{"compound": "CGeSi4", "space_group": "P3m1", "method": "GGA-PBEsol", "bulk modulus [GPa]": 97}
{"compound": "thenardite (Na2O4S)", "space_group": "Fddd", "method": "r²SCAN", "density [g/cm³]": 2.699, "mean distance to the nearest neighbour [Å]": 1.724, "lattice constant a [Å]": 5.856, "lattice constant b [Å]": 9.732, "lattice constant c [Å]": 12.27, "mean distance from S to its 4 nearest neighbours [Å]": 1.484, "measured": "density 2700 kg/m³ (323 to 373 K), a = 5.86 Å (oF56, on the paper's own axes)"}